Computed values

| compound | space group | system | measured | theory | remark | result |
|---|---|---|---|---|---|---|
| (001)-oriented scheelite ScVO4 surface | - | thickness t = 5.3 Å | - | DFT-LDA | - | EA 5.2 eV |
| monoclinic Hg1 Mg2 S1 Se1 Te1 | Cm, #8 | - | - | hybrid DFT (HSE06) | - | average nearest-neighbor distance around Se (CN = 4) 2.627 Å; average nearest-neighbor distance around S (CN = 4) 2.517 Å |
| cubic Co1 Pd1 Sc1 Zn1 | F-43m, #216 | Au(Pd) defect, 1 out of 8 | - | r2SCAN+rVV10 | - | electronic DOS in a window of about ±0.4 eV centered on the Fermi energy 0.573 states/eV per atom; spin polarisation of the electronic states near the Fermi level -16.74 %; total spin magnetic moment of the cell 4.958 Bohr magnetons; largest atomic spin magnetic moment 1.333 Bohr magnetons |
| orthorhombic In1 O1 Ti3 | Cmcm, #63 | neutral Ti(In) defect, relative to the pure elements, supercell of 30 atoms | - | hybrid DFT (HSE06) | doubtful: it includes the strain energy of another functional's geometry | E_f 0.6 eV |
| (001)-oriented orthorhombic Pt1 Y3 surface | Pnma, #62 | thickness t = 9.7 Å | - | r2SCAN+rVV10 | - | calculated VBM–CBM gap 0.0 eV |
| tetragonal Al2 In1 N4 Y1 | I-4, #82 | neutral V(Y) defect, calculated in a cell of 40 atoms | - | DFT (r2SCAN) | - | total spin magnetic moment of the cell 3 Bohr magnetons; largest atomic spin magnetic moment 0.521 Bohr magnetons |
| galena (PbS) | Fm-3m | Sn substituting for Pb, 12.5% Sn | undoped PbS (Fm-3m): band gap = 0.41 eV (bulk) | LC-ωPBE | doubtful: the cell, or its vacuum, may be too small for this result | calculated largest E_g near the Fermi energy 4.177 eV; calculated HOMO-LUMO energy gap ΔE_HL 4.177 eV |
| tetragonal Bi1 La4 Sb3 | I4/mmm, #139 | - | - | MACE-MPA-0 (machine-learned potential) | - | second-order elastic constant C44 21.82 GPa; Voigt-Reuss-Hill Poisson ratio ν_VRH 0.240; longitudinal acoustic velocity (polycrystalline average) 3.718 km s⁻¹; polycrystalline shear wave velocity 2.174 km s⁻¹; Debye temperature from elastic constants 217.8 K |
| rhombohedral Cs1 O1 Rb1 | R3m, #160 | - | - | DFT (r2SCAN) | doubtful: it relaxed to a cell whose proportions differ from the given one's by over 8% | hole effective mass (harmonic mean over directions) 4.686 m0; Hill shear modulus 5.04 GPa; VRH Young's modulus 12.81 GPa; second-order elastic constant C11 25.77 GPa; second-order elastic constant C12 8.57 GPa |
| (010)-oriented monoclinic Mg3 S5 Se1 Zn3 surface | Cm, #8 | thickness t = 17.7 Å | - | DFT (r2SCAN) | - | surface energy σ 0.6 J/m2 |
| (001)-oriented monoclinic Br2 Cs1 In1 surface | C2/c, #15 | thickness t = 6.7 Å | - | sX-LDA | - | ionisation energy 4.7 eV |
| trigonal Ge2 Te3 | P-31m, #162 | two-dimensional (2D) nanosheet, number of layers: 2 | - | DFT-LDA | doubtful | electronic DOS in a window of about ±0.2 eV centered on the Fermi energy 0.392 states/eV per atom |
| rhombohedral Bi2 La1 Y1 | R-3m, #166 | P(Bi) defect, 1 out of 14 | - | DFT (PBEsol) | - | substitutional energy -0.8 eV |
| 1T-NbSe2 | - | Pb(Nb) defect, x_Pb = 25% | - | GFN1-xTB (tight binding) | doubtful: it relaxed to a cell whose proportions differ from the given one's by over 8% | electronic DOS in a window of about ±0.4 eV centered on the Fermi energy 1.212 states/eV per atom |
| CuTiGe | I4/mmm | (001) surface, 13.0 Å film | - | DFT-LDA | - | electronic DOS in a window of about ±0.2 eV centered on the Fermi energy 0.514 states/eV per atom |
| tetragonal Mn1 N1 | I4/mmm, #139 | S(N) defect, 1 out of 16 | - | DFT (r2SCAN) | - | substitutional energy 1.3 eV |
| Sr2Au7Zn | P-4m2 | neutral Au vacancy (site 2 of 5), 30-atom cell, from the pure elements | - | PET-OMat-S (machine-learned potential) | - | E_f 0.6 eV |
| triclinic Re1 Se1 Te1 | P-1, #2 | two-dimensional (2D) nanosheet, number of layers: 1 | - | HSE06+D3 | - | calculated direct gap E_g,dir 1.828 eV |
| Co2 Mo1 Pt1 | - | (100) thin film, slab thickness of about 7 Å | - | TM | - | total magnetic moment per atom 0.6 μ_B/atom |
| (100)-oriented tetragonal Ag1 Au1 Ca1 Pd1 surface | I-4m2, #119 | thickness t = 4.2 Å | - | hybrid DFT (HSE06) | doubtful: it includes the strain energy of another functional's geometry | surface energy σ 0.8 J/m2 |
| orthorhombic-I ZrO2 | Pbca | (010) surface, 5.0 Å film | ZrO2 (monoclinic, P21/c): mean surface energy = 1.9 J/m² (surface enthalpy, derived from experimental data) | DFT (r2SCAN) | - | surface energy σ 1.7 J/m2 |
| KCdSbCl6 | P312 | - | - | DFT (PBEsol) | doubtful | hole effective mass (harmonic mean over directions) 5.720 m0 |
| rhombohedral Au2 Pt1 Sc4 Zn1 | R-3m, #166 | - | - | PET-OMat-S (machine-learned potential) | - | bulk elastic modulus 98 GPa |
| SrCaO4 | C2 | - | - | DFT (r2SCAN) | - | calculated largest E_g near the Fermi energy 3.582 eV; calculated HOMO-LUMO energy gap ΔE_HL 3.582 eV |